First-principles data

At the HSEsol level, the (11-20) surface of PbSnSeTe (R3m) (8.7 Å film) shows an electron affinity χ of 3.76 eV.

At the optB88-vdW level, a 2D form of WMoS₄ (tungsten molybdenum sulfide) (Pmma) (1-layer) shows an electron affinity χ of 4.38 eV.

According to GGA-PBEsol, the (010) GeN₄Si₂ surface (P2₁/m) (slab thickness = 7.4 Å) has an electron affinity χ of 4.80 eV.

At the PBE0@PBE level, the (110) LiPS₃ surface (C2/m) (slab thickness = 5.6 Å) shows an electron affinity χ of 3.55 eV.

At the GGA-PBEsol level, the (101̄0) As₂Ga₃P surface (P6₃mc) (slab thickness = 10.2 Å) shows an electron affinity χ of 3.98 eV.

At the GGA-PBE level, the (010) surface of SnS (Pnma) (4.0 Å film) shows an electron affinity χ of 3.89 eV. Experiment gives SnS (Pnma) an electron affinity of 3.65 eV (single crystal, 300 K, XPS and IPES).

According to DFT-LDA, the (100) surface plane of Sr₂ZrTiO₆ (strontium zirconium titanium oxide) (I4/m) (slab thickness = 8.3 Å) has an electron affinity χ of 3.38 eV.

At the r²SCAN+D3(BJ) level, the (100) surface plane of NaScZn₄N₄ (sodium scandium zinc nitride) (P2/m) (slab thickness = 17.3 Å) shows an electron affinity χ of 2.55 eV.

According to DFT-LDA, a 2D form of SSeW (R3m) (1-layer) (remark: doubtful) has an electron affinity χ of 3.55 eV.

According to GGA-PBE, the (0001) surface of SnGe (R-3m) (21.5 Å film, hydrogen-capped) (remark: doubtful: the k-points may have missed a band edge, or a crossing of bands) has an electron affinity χ of 4.63 eV.

According to HSE06 hybrid DFT, the (11-20) surface of In2PAs (R3m) (8.6 Å film) has an electron affinity χ of 3.84 eV.

According to HSE06@PBE, the (010) GeO₄Sn surface (Cmmm) (slab thickness = 13.1 Å) has an electron affinity χ of 6.28 eV.